Calculated properties

HISS predicts that a defect pair of a F interstitial and an O interstitial in silicon-I (total magnetic moment 1 μB for q = 0 and 0 μB for q = -1, metastable configuration at q = 0) (remark: one charge is never the lowest (negative U); from an extrapolated curve; such barriers missed their lab check, and real ones can be far lower) has an electron capture barrier from Marcus theory (initial charge state 0) of 0.08 eV, a classical hole-capture energy barrier from the crossing of the configuration-coordinate curves, initial charge -1 of 0.00 eV and a Marcus barrier height for hole trapping at the defect with charge -1 of 0.00 eV. r2SCAN gives diffusion of the Co vacancy along the coincidence interface of B20 CoSi(001) with Ti(0001) (6:15 surface unit cells, twist angle 0°, in-plane strain in Ti of 3.4% and -0.5%) (remark: this method missed its lab check; an idealized interface; metastable, as the host can rebuild around the defect; the host has moments that may be an artifact; not relaxed in its magnetic state; r2SCAN probably overstates its magnetism; the interface was relaxed in a higher electronic state) a segregation energy relative to the same defect in bulk CoSi (negative = favourable) of -0.32 eV. HSE06-D3(BJ)//r2SCAN+rVV10 predicts that the reaction Cu* + HCl(g) + CO(g) → Cu vacancy holding 1 H + CuCl(CO)(g) at a top Cu atom (originally bonded to 1 O) on clean (111) surface of Cu2O (1.24 nm² supercell) (remark: not checked against measurements; its electronic state is in doubt) has an energy of the overall reaction per atom removed of 0.44 eV. PBE0-D3(BJ)/SMD//B3LYP-D4 predicts that the attack of HF2⁻, accompanied by NH4⁺, that cleaves the Si–O bond of Si(OSiH3)(OH)F-OSiH3 (a molecular model of SiO2) in water (reactants plus 3 explicit H2O, preformed etchant complex conc. 1 M, associative mechanism) (remark: this method missed its lab check; in ωB97M-V/SMD it lies below a neighboring minimum, so is no barrier from that side; the vibrations don't confirm a saddle) has a free energy of the hydrogen-transfer transition state TS2 with respect to the isolated reactants at 25 °C of 32.5 kJ/mol. TASK on r2SCAN geometries gives wurtzite CdSe (P63mc) with In on 2.78% of the Cd sites (4.9×10²⁰ cm⁻³) (periodic array of neutral dopants, at the undoped r2SCAN+rVV10 lattice, no spin-orbit coupling) (remark: not checked against measurements) an EF − EC (undoped host with the same number of electrons in jellium) of 0.964 eV. optB86b-vdW on r2SCAN geometries predicts that interstitial Sb (Sb_i) diffusion in tetragonal dimolybdenum nitride (Mo2N) in I41/amd, no. 141 (remark: not checked against measurements; the host's order may not be its lowest; the perfect host can distort, which makes this less sure) has a migration barrier in all three dimensions of 1.71 eV and a dissolution energy of Sb at the rate-limiting saddle point (reference: bulk antimony) of 8.78 eV. r2SCAN predicts that an In atom (bonded to 6 O; 3.42 Å from the defect) at an O vacancy holding two H (charge 0; as two H on metals; the missing O was bonded to 2 In and 2 Ga; nearest metals Ga at 1.6 Å, Ga at 1.9 Å, In at 2.9 Å, In at 3.4 Å and In at 3.5 Å) in amorphous indium gallium zinc oxide with an atomic ratio of In:Ga:Zn = 3:2:1 (remark: such values missed their lab check, which had only other elements; a learned potential made the glass; includes a lasting rearrangement of the glass) has a ¹¹⁵In quadrupolar coupling constant C_Q of -159 MHz and a quadrupolar asymmetry parameter ηQ of 0.54. HSE06 predicts that an O vacancy with added F near the interface of nitrided SiO2 on the polar faces of 4H-SiC (0.6 Å into the amorphous SiO2 from interface 2, the C face, (000-1), of 4H-SiC against nitrided SiO2) (remark: one site in one model; its depth differs with its charge; this method missed its lab check) has an isotropic C-13 HFC of the atom with the most spin, q = 0 of 105.9 MHz.